- TiTa3S6 (space group #193): r2SCAN+rVV10 energy of formation -1.4 eV/atom
- Rh3SbTe2 (space group Cmcm), (061) surface: r2SCAN+rVV10 surface energy 0.9 J/m2